Computed values

Compound  Symmetry  System  Functional  Remark  Result
aqueous cleavage of the Hf-O bond of Hf(OH)3-OZr(OH)3 (a cluster model of doped or mixed HfO2) by F⁻  -  3 additional explicit water molecules, 1 M etchant, pathway in which the metal first binds the incoming group  ωB97M-V/SMD//B3LYP-D4  this method missed its lab check; the change with temperature is unreliable; the metal has fewer neighbors than in many solids, so may react far more easily than its film; the metal may hold too few waters; ωB97M-V's barriers on metals are below measured ones; forms with a further bridge, which can be much lower, were left out  log₁₀(k_TST/s⁻¹) per bond (80 °C, [etchant] = 1 M) 4.3
Se_N substitutional at a three-Ga-backed N dangling-bond site near a SiO2/polar-face Al0.25Ga0.75N interface  -  depth 1.1 Å in the Al0.25Ga0.75N, N-polar (000-1) face against SiO2, interface 2  TASK  one site in one model; shallow levels aren't counted; the defect moves or rebonds away from this site  equilibrium charge state with EF = E_VBM of Al0.25Ga0.75N 2 e; lowest-energy charge state with the Fermi level at the Al0.25Ga0.75N CBM 0.00 e
(100) silicon with a 2×1 dimer reconstruction and every dimer atom singly Cl-terminated  -  etch step (*Si)2(*SiCl)SnCl + Cl2(g) → (*Si)2SnCl2 + *SiCl2 (Cl2 breaking the Sn-Si dimer bond; Sn in place of the reacting Si atom), simulation cell of 1.18 nm²  HSE06-D3(BJ)//r2SCAN+rVV10  r2SCAN+rVV10 missed its lab check on barriers; a lower path may exist; a spin crossing wasn't calculated; a state is metallic, and so sensitive to the k-mesh; its electronic state is in doubt; other bonds change too; the product isn't quite the equation's  backward barrier 2.69 eV
the reaction SiHCl3* → SiHCl2* + Cl* on Ni/Si-terminated NiSi(111) precovered with 0.6 iPr-dad per nm²  -  1.54 nm² cell, iPr-dad: 1,4-diisopropyl-1,4-diazabutadiene  RPBE//rev-vdW-DF2  the path may rise further; only an estimate, as no saddle converged  activation barrier for the back reaction starting from separately adsorbed products 1.80 eV
HfO2  Pca21  La on Hf's site next to Ta on Hf's site, charge +1, spin 1/2, about C1 symmetry, nucleus: O with 1 O at 2.07 Å, 2 Hf at 2.08 to 2.09 Å and 1 La at 2.31 Å, with the most spin  HSE06 hybrid DFT  a lower, rearranged state exists; the electron may be partly the host's own  ¹⁷O hyperfine coupling (Axx + Ayy + Azz)/3 -59.8 MHz; electron–nuclear dipolar coupling constant T for ¹⁷O (A∥ = A_iso + 2T) -85.8 MHz; ¹⁷O NQCC -8.90 MHz; asymmetry of the EFG tensor 0.40; atomic spin population (Voronoi partitioning) 0.519 electrons; integrated s spin density inside the atomic PAW sphere 0.011 electrons
homogeneous gas-phase protolytic reaction between W(CH3O)Br4 and CH3OH producing W(CH3O)2Br3 and HBr  -  -  PW6B95-D3(BJ)//ωB97X-D3(BJ)  the same calculation in ωB97M-V missed its lab check on activation energies; strong spin-orbit coupling is left out  enthalpy barrier at 298 K with respect to the free reactants on the doublet potential energy surface -15.5 kJ/mol
amorphous gallium zinc oxide with an atomic Ga:Zn ratio of 5:1  -  O atom (bonded to 2 Ga and 1 Zn; 2.93 Å from the defect) (the higher in shift of 2 such) at an O vacancy with one H 2.4 Å away (charge -1; as H on metal; the missing O was bonded to 3 Ga; the metals nearest to the vacant site are Ga at 1.5 Å, Ga at 1.7 Å, Ga at 2.1 Å, Ga at 3.1 Å and Zn at 3.4 Å)  r2SCAN meta-GGA  not checked against measurements; a learned potential made the glass; metals trap two of the electrons; without the cell's charged background, about 0.2 eV higher per unit of positive charge; with the core hole its sign may differ  initial-state oxygen 1s core-electron binding energy minus its mean value in the film without defects -0.16 eV; defect-induced initial-state shift in the O 1s binding energy of the same atom -0.07 eV
monoclinic Ga2O3  -  point defect Ca(Ga), charge +1, spin 1, on the Ga site with 6 O at a mean 2.00 Å, about C1 symmetry, nucleus: Ga with 4 O at 1.81 to 1.88 Å, 4.99 Å from the atom with the most spin  r2SCAN on HSE06 geometries  the isotropic part lacks core polarization; in a test radical the isotropic part was over 25% off the all-electron value  A_iso(⁶⁹Ga) -29.4 MHz; ⁶⁹Ga anisotropic hyperfine parameter b (A∥ = a + 2b) -0.44 MHz
hydrogen interstitial in the subsurface region of θ-CuAl2(001) (Al-terminated)  -  1.4 × 10¹⁴ H atoms/cm², most stable position down to a depth of 2.15 Å  rev-vdW-DF2  -  perpendicular height of hydrogen measured from the outermost atoms of the clean surface -1.42 Å; d_min(H–Al) 1.78 Å; Bader effective charge of H -0.99 e
amorphous In-Zn oxide (In:Zn = 2:1)  -  O atom (bonded to 1 In and 3 Zn; 3.26 Å from the defect) at interstitial H (charge -1; as a hydroxyl; nearest metals Zn at 2.3 Å, Zn at 2.4 Å, Zn at 2.7 Å, In at 2.7 Å and In at 3.0 Å)  r2SCAN meta-GGA  such values missed their lab check; a learned potential made the glass; it may ionize in a larger cell; metals trap two of the electrons, and in HSE06 such forms are almost never as stable as charge +1  electric quadrupole coupling constant C_Q of the O-17 nucleus 2.63 MHz; asymmetry ηQ of the quadrupole coupling tensor 0.41
alpha-Al2O3  R-3c  Hf(Al)-Hf(Al) associate, charge +1, spin 1/2, about D3 symmetry, nucleus: O with 4 Al at 1.81 to 1.98 Å, 4.49 Å from the atom with the most spin, mean of 6 alike  HSE06 hybrid DFT  -  ¹⁷O HFC principal value Aii (lowest in magnitude) -0.86 MHz; intermediate-magnitude principal value of the ¹⁷O hyperfine tensor -0.89 MHz; ¹⁷O A-tensor eigenvalue of largest magnitude -1.62 MHz; core-polarisation term of the isotropic ¹⁷O HFCC 0.10 MHz
N on Si's site with added H near the interface of nitrided SiO2 on Si(001)  -  at a depth of 2.6 Å in the Si from interface 1  r2SCAN meta-GGA  one site in one model; shallow levels aren't counted; the passivant doesn't stay bonded at the defect; includes a wider rearrangement of the stack  preferred charge state for a Fermi level at the Si valence-band edge 1 e; charge state of lowest formation energy at the Si conduction band minimum -1 e
clean Al(111)  -  ordered monolayer of the amine C8H19N (R-NH2 → RNH2*, R = octyl), 4.15 molecules/nm², 2 per cell  rev-vdW-DF2  not checked against measurements  work function of the bare surface 4.23 eV
an O vacancy with added H and F near the interface of orthorhombic Hf0.5Zr0.5O2(100) on amorphous SiO2  -  0.3 Å into the orthorhombic Hf0.5Zr0.5O2 from interface 1  HSE06 hybrid DFT  one site in one model  total spin moment in charge state -2 0.00 μB
Mg at the coincidence interface of Cu(111) with two sheets of 2H-MoS2  -  substituting on the most open Cu site, one solute atom per 1.04 nm², matched at 19:12 surface cells, rotated by 6.6°, MoS2 strained by -0.2% and -0.2%  r2SCAN+rVV10  not checked against measurements; an idealized interface, with no sites tried inside the MoS2  solute binding energy relative to a substitutional site in bulk Cu, negative if bound -0.30 eV
HfO4Zr  Pc  La(Zr)-La(Zr) associate, polar orthorhombic phase, Hf and Zr in alternate (001) planes, charge -1, spin 1/2, about C1 symmetry, nucleus: La with 8 O at 2.23 to 2.97 Å, part of the defect, 5.79 Å from the atom with the most spin  HSE06 hybrid DFT  this charge is never the stable one; the isotropic part lacks core polarization  principal ¹³⁹La hyperfine coupling of smallest magnitude -0.21 MHz; middle eigenvalue of the ¹³⁹La hyperfine interaction tensor (ordered by absolute value) -0.54 MHz; largest-magnitude principal value of the ¹³⁹La hyperfine tensor -0.57 MHz
clean Au(111)  -  ordered monolayer of the amine C18H39N (R-NH2 → RNH2*, R = octadecyl)  r2SCAN+rVV10 on rev-vdW-DF2 geometries  this kind of calculation missed its lab check; without the herringbone reconstruction; at one density or more, not every molecule is bonded to the surface  SAM packing density with the lowest energy per adsorbate (3.92 vs 4.58 vs 5.49) 5.49 molecules/nm²
RuSi  Pm-3m  point defect Ge(Si), element-rich limits at μi = μi(pure element) or where a vacancy formation energy reaches zero, other compounds neglected  r2SCAN meta-GGA  not checked against measurements  defect formation energy of dissolved Ge, Ru-rich chemical potentials, bulk Ge reference 0.73 eV; defect formation energy of dissolved Ge, Si-rich chemical potentials, bulk Ge reference 1.00 eV
gas-phase dissociative ionization e⁻ + P(NEtMe)2(OH) → P(NEtMe)(OH) + NEtMe⁺ (rearranged) + 2 e⁻  -  -  ωB97M-V//ωB97X-D3(BJ)  not checked against measurements  thermochemical threshold at 0 K 8.27 eV
NbSi2  P6_222  oxygen hopping between interstitial positions, at the energy maximum along the (001) in-plane migration path, 2 Si and 2 Nb around O  r2SCAN meta-GGA  -  lower vibrational energy ħω of O perpendicular to the migration path (host atoms fixed) 60 meV; higher vibrational energy ħω of O perpendicular to the migration path (host atoms fixed) 72 meV
pre-reaction complex of the gas-phase reaction Si(OCH3)3(CH2CH2CH3) + SiCl(OSiH3)3 → SiCl(OCH3)2(CH2CH2CH3) + Si(OCH3)(OSiH3)3  -  singlet; second reactant: a molecular model of a chloride; surface modeled: silica  ωB97M-V//ωB97X-D3(BJ)  not checked against measurements  enthalpy relative to the separated reactants at 298 K -39.9 kJ/mol
CH3CH2I adsorbed on Rh(111) precovered with 3.0 PF3 per nm²  -  1.01 nm² cell  rev-vdW-DF2  -  shortest interfacial I–Rh bond, adsorbate I to surface Rh 2.64 Å; intra-adsorbate C–H bond length 1.10 Å; d(C–C) in the adsorbate 1.50 Å; intra-adsorbate C–I bond length 2.26 Å
monoclinic O2Zr  -  point defect Pd(Zr), charge -3, spin 1/2, about C1 symmetry, nucleus: Zr with 7 O at 1.96 to 2.31 Å, 3.69 Å from the atom with the most spin  PBEsol on HSE06 geometries  hardly checked against measurements for such a metal; the isotropic part lacks core polarization  ⁹¹Zr dipolar hyperfine term T (A∥ = a_iso + 2T) 0.83 MHz
alpha-Bi2Te3  -  point defect Ti(i), dopant-favourable growth limit, μ_Ti − μ_Ti(elemental) = -1.61 eV  r2SCAN+rVV10 with HSE06 band edges  a lower state may be missing; not checked against measurements  formation energy (charge +4, Fermi level at VBM) -0.24 eV; formation energy (charge +3, Fermi level at VBM) -0.15 eV; formation energy (charge +2, Fermi level at VBM) 0.20 eV; formation energy for EF in the middle of the band gap 1.05 eV